## gas-phase abstraction MoHCp(CO)3 + H → MoCp(CO)3 + H2
ωB97M-V//ωB97X-D3(BJ) results
remark: this method missed its lab check on transition metals' reaction enthalpies
298 K reaction enthalpy: -147.1 kJ/mol
ΔrG(100 °C, 1 bar): -158.6 kJ/mol
ΔrG(200 °C, 1 bar): -161.4 kJ/mol
ΔrG(300 °C, 1 bar): -164.1 kJ/mol
ΔrG(400 °C, 1 bar): -166.7 kJ/mol

## gas-phase reaction SiI3OH → SiI2OH + I
PBE0-D3(BJ) results
remark: not checked against measurements
ΔH_298K of reaction: 280.9 kJ/mol
entropy change on reaction at a temperature of 298 K and a pressure of 1 bar: 145 J/(mol K)

## gas-phase reaction Ru(EtCp)(dmpd) + H2O → Ru(EtCp)(OH) + Hdmpd, dmpd: 2,4-dimethylpentadienyl
ωB97M-V//PBE0-D3(BJ) results
remark: not checked against measurements
ΔH_298K for the reaction: 184.1 kJ/mol
Gibbs free energy change of the reaction at 298 K and 1 bar: 160 kJ/mol
Gibbs free energy change of the reaction at 500 K and 1 bar: 144 kJ/mol
Gibbs free energy change of the reaction at 700 K and 1 bar: 129 kJ/mol

## the gas-phase reaction Al(acac)3 + NH3 → Al(NH2)(acac)2 + Hacac, acac: acetylacetonato
PBE0-D3(BJ) results
remark: not checked against measurements
ΔH_298K for the reaction: 124.8 kJ/mol
reaction entropy at a temperature of 298 K and a pressure of 1 bar: 68 J/(mol K)

## gas-phase reaction CH3CH2CH3 → CH3CHCH3 + H
ωB97M-V//PBE0-D3(BJ) results
remark: not checked against measurements
ΔH_298K of reaction: 408.3 kJ/mol

## gas-phase reaction Nb(OMe)5 → NbH(OMe)4 + HCHO
ωB97M(2)//PBE0-D3(BJ) results
remark: not checked against measurements
ΔH_298K for the reaction: 207.0 kJ/mol

## gas-phase reaction Ru(dmbd)(CO)2 + Si(OH)(NH2)3 → RuH(OSi(NH2)3)(dmbd)(CO)2, second reactant: a molecular model of a silanol on nitride; surface modeled: silicon nitride; dmbd: 2,3-dimethylbutadiene
r2SCAN-D4//ωB97X-D3(BJ) results
remark: not checked against measurements; the new group bends back onto the metal, which a surface may not allow; the path may end in a higher isomer of the product
298 K reaction enthalpy: -36.1 kJ/mol

## the gas-phase reaction Ta(OEt)5 → TaH(OEt)4 + MeCHO
ωB97M-V//PBE0-D3(BJ) results
remark: not checked against measurements
ΔH_298K for the reaction: 193.5 kJ/mol
Gibbs free energy change of the reaction at 298 K and 1 bar: 139 kJ/mol
Gibbs free energy change of the reaction at 500 K and 1 bar: 101 kJ/mol
Gibbs free energy change of the reaction at 700 K and 1 bar: 62 kJ/mol

## gas-phase reaction Ni(dmap)2 → NiH(dmap) + CH3N(CH3)CH2C(CH3)O, dmap: 1-dimethylamino-2-propoxide
ωB97M-V//PBE0-D3(BJ) results
remark: not checked against measurements; unsure, as CCSD(T) disagrees; a ground state's spin is unsure
ΔH_298K of reaction: 226.4 kJ/mol

## abstraction reaction MoOCl3 + SiH3 → MoOCl2 + SiH3Cl in the gas phase
CCSD(T)//ωB97X-D3(BJ) results
remark: the same calculation in ωB97M-V missed its lab check on transition metals' reaction enthalpies
298 K reaction enthalpy: -134.7 kJ/mol

## gas-phase reaction AlMe2(OMe) → AlHMe2 + HCHO
PBE0-D3(BJ) results
remark: not checked against measurements
ΔH_298K for the reaction: 231.9 kJ/mol
reaction entropy at a temperature of 298 K and a pressure of 1 bar: 144 J/(mol K)

## the gas-phase abstraction RuF5 + SiH3 → RuF4 + SiH3F
ωB97M-V//ωB97X-D3(BJ) results
remark: this method missed its lab check on transition metals' reaction enthalpies
298 K reaction enthalpy: -395.0 kJ/mol
ΔrG(100 °C, 1 bar): -396.3 kJ/mol
ΔrG(200 °C, 1 bar): -396.3 kJ/mol
ΔrG(300 °C, 1 bar): -396.0 kJ/mol
ΔrG(400 °C, 1 bar): -395.7 kJ/mol

## gas-phase reaction cyclo[CH(CH2CH3)CH2CH2CH2CH2] → cyclo[C(CH2CH3)CH2CH2CH2CH] + H2
ωB97M-V//PBE0-D3(BJ) results
remark: not checked against measurements
ΔH_298K of reaction: 107.7 kJ/mol

## the gas-phase reaction Nb(CH3O)5 → Nb(CH3O)3(HCHO) + CH3OH
optB88-vdW//PBE0-D3(BJ) results
remark: not checked against measurements
ΔH_298K of reaction: 165.5 kJ/mol

## the gas-phase protolysis SiH(CH3)3 + HCOOH → SiH(CH3)2(OCHO) + CH4
PW6B95-D3(BJ)//ωB97X-D3(BJ) results
298 K reaction enthalpy: -104.6 kJ/mol

## gas-phase oxidative addition of H2O to CuCl to form CuH(OH)Cl
r2SCAN-D4//ωB97X-D3(BJ) results
remark: the same calculation in ωB97M-V missed its lab check on transition metals' reaction enthalpies; a species has a lower, rearranged form; a species is a high-lying triplet, not what would really form
298 K reaction enthalpy: 144.6 kJ/mol

## gas-phase ligand exchange Pt(MeCp)(CH3)3 + Al(CH3)3 → Pt(CH3)4 + Al(MeCp)(CH3)2
ωB97M-V//ωB97X-D3(BJ) results
remark: not checked against measurements
298 K reaction enthalpy: 132.3 kJ/mol
ΔrG(100 °C, 1 bar): 129.8 kJ/mol
ΔrG(200 °C, 1 bar): 128.5 kJ/mol
ΔrG(300 °C, 1 bar): 127.1 kJ/mol
ΔrG(400 °C, 1 bar): 125.5 kJ/mol

## gas-phase reaction TaCl3 → TaCl2 + Cl
ωB97M(2)//PBE0-D3(BJ) results
remark: a ground state's spin is unsure
ΔH_298K of reaction: 462.6 kJ/mol

## TiI4 + N2H4 → Ti(NH2NH)I3 + HI (gas-phase protonolysis)
CCSD(T)//ωB97X-D3(BJ) results
remark: the same calculation in ωB97M-V missed its lab check on transition metals' reaction enthalpies
298 K reaction enthalpy: -4.5 kJ/mol

## the gas-phase reaction BCl2(OEt) → BHCl2 + MeCHO
ωB97M-V//PBE0-D3(BJ) results
remark: not checked against measurements
ΔH_298K for the reaction: 201.4 kJ/mol
Gibbs free energy change of the reaction at 298 K and 1 bar: 151 kJ/mol
Gibbs free energy change of the reaction at 500 K and 1 bar: 116 kJ/mol
Gibbs free energy change of the reaction at 700 K and 1 bar: 81 kJ/mol

## abstraction reaction SiH3CH3 + OH → SiH2CH3 + H2O in the gas phase
PBE0-D3(BJ)//ωB97X-D3(BJ) results
298 K reaction enthalpy: -109.1 kJ/mol

## the gas-phase reaction Sn(OEt)4 → SnH(OEt)3 + MeCHO
ωB97M-V//PBE0-D3(BJ) results
remark: not checked against measurements
ΔH_298K for the reaction: 86.9 kJ/mol
Gibbs free energy change of the reaction at 298 K and 1 bar: 32 kJ/mol
Gibbs free energy change of the reaction at 500 K and 1 bar: -8 kJ/mol
Gibbs free energy change of the reaction at 700 K and 1 bar: -49 kJ/mol

## gas-phase reaction TiCp2Cl2 + H2O → TiCp2Cl(OH) + HCl
ωB97M-V//PBE0-D3(BJ) results
remark: not checked against measurements
ΔH_298K for the reaction: 42.0 kJ/mol
Gibbs free energy change of the reaction at 298 K and 1 bar: 42 kJ/mol
Gibbs free energy change of the reaction at 500 K and 1 bar: 42 kJ/mol
Gibbs free energy change of the reaction at 700 K and 1 bar: 41 kJ/mol

## ligand-exchange channel of the gas-phase Al(CH3)2Cl + SiH3N(CH3)2 reaction leading to Al(N(CH3)2)(CH3)2 + SiH3Cl
PBE0-D3(BJ)//ωB97X-D3(BJ) results
remark: not checked against measurements
298 K reaction enthalpy: 34.1 kJ/mol